Computed values

Formula & Space group & Case & Functional & Remark & Result \\
\hline
amorphous Ga-Zn oxide (Ga:Zn = 1:2) & - & O atom (bonded to 1 Ga and 2 Zn; 3.41 Å from the defect) at an O vacancy holding one H (charge +1; as H on metal; the missing O was bonded to 1 Ga and 3 Zn; nearest metals Ga at 1.7 Å, Zn at 2.2 Å, Zn at 2.3 Å, Zn at 2.6 Å and Zn at 3.4 Å) & DFT (r2SCAN) & not checked against measurements; a learned potential made the glass; without the cell's charged background, about 0.2 eV higher per unit of positive charge; with the core hole its sign may differ & initial-state O 1s core-level binding energy shift relative to the O average in the defect-free film 0.22 eV; defect-induced initial-state shift in the O 1s binding energy of the same atom 0.30 eV \\
InGaZnO$_4$ (amorphous, bare surface) & - & reaction SiCl4 → SiCl3* + Cl* (dissociative adsorption), 1.16 nm² supercell & r2SCAN+rVV10 & one patch of a glass that a learned potential made; charges from the smooth valence density & total Bader charge of the atoms that came from the gas, with the products adsorbed 0.23 e \\
Si(NH$_2$)$_3$–N(CH$_3$)SiH$_3$ + H2O (aqueous Si–N cleavage, SiCN cluster model) & - & neat H₂O, 3 added explicit H₂O, associative route other than the lowest-lying one located & LC-ωPBE-D3(BJ)/SMD//B3LYP-D4 & this method missed its lab check; ωB97M-V's Si-N barriers are far below those from measured etch rates & largest free energy barrier at 25 °C measured from the reactants or any preceding minimum 95.1 kJ mol⁻¹ \\
baddeleyite (zirconia) & - & Pt-on-Zr substitution (Pt$_\text{Zr}$), total magnetization (μB): 1 for q = -3, 0 for q = -4, metastable minimum for q = -4 & HISS & one charge is never the lowest (negative U); it has rearranged away from the named sites; a lower electronic state was found; the host also self-traps holes; such values missed their lab check & vertical emission energy for radiative hole capture at charge state -4 3.82 eV \\
Ru_Ni at the Σ11 (113)[1$\bar{1}$0] symmetric tilt grain boundary in CaF2-type NiSi$_2$ & - & 1 solute atom per 0.72 nm² & RPBE & not checked against measurements; the cut leaves faces that lie above the crystal's plain ones & Rice-Wang ΔW$_{sep}$ per solute, most favorable free-surface site on either side of the fracture (< 0 embrittling) 0.81 eV \\
reactant complex of the gas-phase protolysis Nb((CH3)3CN)(N(CH3)2)3 + (CH3)2NNH2 → Nb(CH3N(CH3)NH)((CH3)3CN)(N(CH3)2)2 + HN(CH3)2 & - & multiplicity = 1 & PW6B95-D3(BJ)//ωB97X-D3(BJ) & not checked against measurements & ΔH(298 K) relative to separated reactants -33.7 kJ mol⁻¹ \\
Si–N bond cleavage by aqueous OH⁻ in the silicon nitride cluster model Si(NH$_2$)(OH)$_2$-NH$_2$ & - & 3 additional explicit water molecules, 1 M etchant, associative mechanism & ωB97M-V/SMD//B3LYP-D4 & this method missed its lab check & E$_{elec}$ rel. to isolated reactants (TS4, Si-N breaking) -71.4 kJ mol⁻¹ \\
Si-Ge bond breaking by OH⁻(aq) in SiGe modeled as a Si(GeH$_3$)(OH)$_2$-GeH$_3$ cluster & - & 6 additional explicit water molecules, 1 M etchant, associative mechanism & r2SCAN-D4/SMD//B3LYP-D4 & this method missed its lab check & G$_{rel}$ of the product complex (25 °C, reference: infinitely separated reactants) -111.6 kJ mol⁻¹ \\
Al$_3$Pd$_2$ & P$\bar{3}$m1 & D5_13, shear on the (0001) plane in the [$\bar{1}$2$\bar{1}$0] direction, remaining stresses relaxed to zero & DFT (r2SCAN) & the indices depend on the axes' setting, which may be turned 180° about c from the usual one & normal strain ε$_n$ across the shear plane at γ = 1.4% 0.0 %; normal strain ε$_n$ across the shear plane at γ = 3.5% 0.0 %; normal strain ε$_n$ across the shear plane at γ = 7% -0.1 %; normal strain ε$_n$ across the shear plane at γ = 10.5% -0.3 %; normal strain ε$_n$ across the shear plane at γ = 14% -0.6 %; normal strain ε$_n$ across the shear plane at γ = 17.5% -1.1 % \\
Cp/Ir(100) & - & - & optB88-vdW//rev-vdW-DF2 & the same calculation in rev-vdW-DF2 missed its lab check & energy of formation from CH$_4$(g) and H$_2$(g) 3.01 eV \\
hexagonal lanthanum oxide & P$\bar{3}$m1 & Sr–H complex (Sr$_\text{La}$–H$_\text{i}$), lowest-energy configuration for each charge state & DD-r2SCAN & the pair may not be bound; not checked against measurements & P$_{min}$ (q = -2, E$_F$ at VBM), lowest principal value of the elastic dipole tensor P$_{ij}$ (P > 0 for expansion) 2.1 eV; median eigenvalue of P$_{ij}$ for q = -2 and E$_F$ = E$_v$ (positive = lattice expansion) 9.1 eV; largest eigenvalue of the defect force-dipole tensor at charge -2, with the Fermi level at the valence band edge (positive when the defect expands the lattice) 9.5 eV \\
cobalt & Fm$\bar{3}$m & A-type step on the (111) surface, no reconstruction, monolayer-high, from the (112) vicinal surface with 5.7 Å wide terraces & DFT (PBEsol) & - & reduction in step energy per period due to relaxation 28 meV; number of missing neighbors within 2.94 Å per step period, in excess of those of the terraces 2; period along the step edge 2.45 Å; step height h 2.00 Å \\
monoclinic gallium oxide & - & Fe–Mg complex (Fe$_\text{Ga}$–Mg$_\text{Ga}$), charge -1, spin 5/2, on the Ga site with 6 O at a mean 2.00 Å and the Ga site with 6 O at a mean 2.00 Å, about C1 symmetry, nucleus: O with 1 Ga at 1.81 Å, 1 Fe at 1.89 Å and 1 Mg at 2.04 Å, 1.89 Å from the atom with the most spin & r2SCAN on HSE06 geometries & - & ¹⁷O quadrupole coupling constant -3.80 MHz; atomic spin population (Voronoi partitioning) 0.208 electrons \\
zinc-blende ZnSe & - & N–vacancy complex (N$_\text{Se}$–V$_\text{Se}$), lowest-energy configuration for each charge state & hybrid DFT (HSE06) & not checked against measurements & P$_{min}$ (q = +1, E$_F$ at VBM), lowest principal value of the elastic dipole tensor P$_{ij}$ (P > 0 for expansion) -4.7 eV; median eigenvalue of P$_{ij}$ for q = +1 and E$_F$ = E$_v$ (positive = lattice expansion) -4.6 eV; largest eigenvalue of the defect force-dipole tensor at charge +1, with the Fermi level at the valence band edge (positive when the defect expands the lattice) -1.4 eV \\
methyl-terminated OSG (SiCOH) with Me/Si = 1.0 (Si$_{22}$C$_{22}$O$_{33}$H$_{66}$ cell) & - & reaction Si-O + H2S → Si-SH + H-O of one molecule with one Si-O bond, a single 1.63 Å bond, picked for its low TS energy, between the attacked Si (bound to 3 O, 1 C) and the leaving O (bound to 2 Si, bond angle 132°) & PBE0-D3(BJ) on r2SCAN+rVV10 geometries & the glass is a bond-switching model & computed E$_g$(Γ) before the molecule arrives 7.60 eV; computed reactant-state energy gap of the cell at the Gamma point (molecule alongside) 6.68 eV; computed E$_g$(Γ) at the transition state 6.40 eV; computed Γ-point electronic gap of the cell in the reaction's final state 6.86 eV \\
4H-silicon carbide & - & As–vacancy complex (As$_\text{Si}$–V$_\text{Si}$), h and k Si sites, moment 1 μB for q = -2 and 0 μB for q = -3, metastable structure for q = -2 & HSE06 + one-dimensional multiphonon theory & the carrier changes its orbital on the way; such values missed their lab check badly, and real capture can be far faster & electron trapping cross-section at 300 K, direct multiphonon mechanism, trap charge -2 before capture 2.7e-20 cm²; electron trapping cross-section at 150 K, direct multiphonon mechanism, trap charge -2 before capture 2.5e-21 cm²; electron trapping cross-section at 450 K, direct multiphonon mechanism, trap charge -2 before capture 7.7e-20 cm²; electron capture coefficient C$_n$ at 300 K by direct multiphonon capture, initial charge state -2 5.4e-13 cm³/s; apparent activation energy for thermally activated electron capture, from σ$_n$(T) near 300 K, capture at charge -2 0.07 eV \\